r²SCAN predicts that interstitial Fe in beta-MoSi2 (P6222) (remark: may be far off, from a poor partition) has a Bader charge of the Fe atom (defect charge -1) of -2.25 e and a Bader charge of the Fe atom (defect charge -2) of -2.35 e.

r²SCAN predicts that interstitial Fe in wurtzite GaN (P63mc) has a Bader charge of the Fe atom (defect charge +3) of 1.30 e, a Bader charge of the Fe atom (defect charge +2) of 0.99 e, a Bader charge of the Fe atom (defect charge +1) of 0.68 e and a Bader charge of the Fe atom (defect charge 0) of 0.29 e.

r²SCAN gives interstitial Fe in bixbyite In2O3 (Ia-3) a Bader charge of the Fe atom (defect charge +4) of 1.77 e, a Bader charge of the Fe atom (defect charge +3) of 1.70 e and a Bader charge of the Fe atom (defect charge +2) of 1.32 e.

r²SCAN gives Fe at an interstitial site in cubic boron nitride a Bader charge of the Fe atom (defect charge +2) of 0.74 e, a Bader charge of the Fe atom (defect charge +1) of 0.52 e, a Bader charge of the Fe atom (defect charge 0) of 0.41 e and a Bader charge of the Fe atom (defect charge -1) of 0.28 e.

r²SCAN predicts that Fe at an interstitial site in magnesium monoxide has a Bader charge of the Fe atom (defect charge +3) of 1.37 e, a Bader charge of the Fe atom (defect charge +2) of 1.01 e, a Bader charge of the Fe atom (defect charge +1) of 0.48 e and a Bader charge of the Fe atom (defect charge 0) of -0.13 e.